Computed values

According to r2SCAN, substitutional Zr on the Si sublattice paired with a single Si vacancy in orthorhombic ZrSi<sub>2</sub> [Cmcm, orthorhombic] (remark: not checked against measurements; a lower path may exist) has a migration volume along a of 7.1 Å^3, a ν<sub>0</sub> (Vineyard), a-axis hop of 51 THz and a modulus of the transition state's imaginary vibrational frequency for the jump along the a axis of 4.0 THz.